Formula & Symmetry & Case & lab value & Theory & Remark & Surface energy [J/m^2] \\
\hline
ordered Ga0.5Al0.5N & #123 & (1 1 0) face, t_film = 10.4 Å & - & SevenNet-0+D3(BJ) (machine-learned potential) & - & 1.31 \\
B1 zinc monoxide & - & (0 0 1) face, t_film = 4.3 Å & - & PW91 & doubtful: it includes the strain energy of another functional's geometry & 0.51 \\
RhCu & #187 & (11-20) face, t_film = 8.0 Å & - & DFT (LDA) & doubtful: it includes the strain energy of another functional's geometry & 2.29 \\
Pt2Al3 & #164 & (10-10) face, t_film = 10.9 Å & - & DFT-PBEsol & - & 2.11 \\
delta-AuSn & - & (11-20) face, t_film = 8.6 Å & - & PET-MAD-S 1.6 (machine-learned potential) & - & 0.76 \\
BiSb3SeTe5 & #8 & (0 1 0) face, t_film = 8.5 Å & - & revPBE & doubtful: it includes the strain energy of another functional's geometry & 0.14 \\
Mg3Au & P63/mmc & (0001) surface, 8.6 Å film & - & EAM (force field) & - & 0.34 \\
Ni2B & I4/mcm & (101) surface, 8.1 Å film & - & DFT-PBE & - & 2.23 \\
FeNi & P-6m2 & (11-20) surface, 6.3 Å film & - & vdW-DF-C09 & doubtful: it includes the strain energy of another functional's geometry & 3.08 \\
TiNbAlC & #164 & (11-20) face, t_film = 4.6 Å & - & DFT-PBE & doubtful: it includes the strain energy of another functional's geometry & 2.53 \\
PtNiGe & Pmmn & (100) surface, 5.6 Å film & - & DFT (r2SCAN) & - & 1.30 \\
Na2BiSbO4 & C2 & (100) surface, 8.8 Å film & - & MACE-MPA-0 (machine-learned potential) & - & 0.46 \\
KTiSe2 & #160 & (11-20) face, t_film = 7.5 Å & - & DFT-PBE & doubtful: it includes the strain energy of another functional's geometry & 0.14 \\
chromium gallium carbide MAX phase & - & (11-20) face, t_film = 5.7 Å & - & DFT-PBEsol & doubtful & 2.85 \\
LiCuCl2 & #156 & (11-20) face, t_film = 5.8 Å & - & PBEsol+D3(BJ) & doubtful: it includes the strain energy of another functional's geometry & 0.36 \\
TiMoCS & #187 & (11-20) face, t_film = 6.4 Å & - & PET-OMat-S (machine-learned potential) & - & 1.63 \\
VNbC2 & #187 & (11-20) face, t_film = 7.3 Å & - & DFT (r2SCAN) & - & 2.48 \\
zinc-blende ZnSe & F-43m & (110) surface, 16.2 Å film & surface energy 0.6 J/m² ((110) face, fracture energy, fracture experiments) & DFT (r2SCAN) & doubtful: it includes the strain energy of another functional's geometry & 0.42 \\
LaAsO3 & #11 & (0 0 1) face, t_film = 18.2 Å & - & DFT-PBEsol & doubtful: it includes the strain energy of another functional's geometry & 0.58 \\
MgPb & #12 & (1 0 0) face, t_film = 16.4 Å & - & DFT-PBEsol & - & 0.43 \\
NbTiO4 & #65 & (0 1 0) face, t_film = 10.2 Å & - & MACE-MPA-0 (machine-learned potential) & - & 0.54 \\
Ga3NPAs & #156 & (11-20) face, t_film = 7.5 Å & - & SevenNet-l3i5 (machine-learned potential) & - & 0.31 \\
NiSi & Pmmn & (010) surface, 4.9 Å film & - & DFT-PBEsol & - & 1.95 \\
TiO2 & Pnma & (001) surface, 13.5 Å film & TiO2 (rutile, P42/mnm): mean surface energy 2.2 J/m² (anhydrous surface) & Buckingham (force field) & - & 0.74 \\